1. Eu6PbSnO2 (Fm-3m, #225): DFT (r2SCAN) E_form -1.72 eV atom⁻¹